Calculated properties

| Crystal | Symmetry | System | Functional | Remark | Result |
|---|---|---|---|---|---|
| Cd₂Zn₄STe₂Se₃ | Cm | - | PBEsol | - | enthalpy of formation -0.54 eV per atom |
| In2BiTe | Cmcm | (001) surface, 12.3 Å film | WC | doubtful: it includes the strain energy of another functional's geometry | surface energy 0.27 J m⁻² |
| CdHg₃Zn₂Te₆ | Pm | neutral vacant Hg site (VHg) (site 2 of 3), 24-atom cell, from the pure elements | PET-OMAD-S (machine-learned potential) | - | E_form 1.52 eV |
| Zr3Te2 | I4/mmm | I substituting for Te, 1 in 10 | LDA | - | density of states N(E) averaged over approximately E_F ± 0.4 eV 0.734 states/eV per atom |
| Al₂BP₃(100) | Imm2 | 7.2 Å film | HSE12s | doubtful: it includes the strain energy of another functional's geometry | surface energy 0.95 J m⁻² |
| Sc₆RuP₂ | P31m | neutral Ru-on-P antisite defect (RuP), 27-atom cell | PBEsol | - | density of states N(E) averaged over approximately E_F ± 0.4 eV 0.999 states/eV per atom |
| RuRhCoAl3 | P3m1 | (11-20) surface, 6.2 Å film | HSE06 | - | calculated E_gap 0.00 eV |
| In₄Al₂P₃Sb₃ | R3 | - | PBEsol | - | enthalpy of formation -0.11 eV per atom |